DFT results

When neutral antisite iodine on the chlorine sublattice (ICl) in NbCl2I2 (space group Immm) (40 atoms per supercell) is calculated with GW (G0W0 from r²SCAN), the theoretical maximum bandgap in the neighbourhood of the Fermi energy is 1.914 eV and the theoretical highest occupied to lowest unoccupied eigenvalue gap is 1.914 eV. When chromium on the molybdenum site (CrMo) in Chevrel phase CeMo6S8 (1-in-12 replacement) is calculated with PBEsol, the theoretical maximum bandgap in the neighbourhood of the Fermi energy is 0.241 eV and the theoretical highest occupied to lowest unoccupied eigenvalue gap is 0.241 eV. We ran PBEsol on cadmium on the aluminum site (CdAl) (site 2 of 4) in GaAl4BP6 (space group P1) (1-in-8 replacement) and found that its theoretical maximum bandgap in the neighbourhood of the Fermi energy is 0.772 eV and its theoretical highest occupied to lowest unoccupied eigenvalue gap is 0.000 eV. We ran PBEsol on fluorine on the oxygen site (FO) (site 3 of 3) in Li3ScB2O6 (space group P21/c) (1-in-24 replacement) and found that its theoretical maximum bandgap in the neighbourhood of the Fermi energy is 4.731 eV and its theoretical highest occupied to lowest unoccupied eigenvalue gap is 0.000 eV.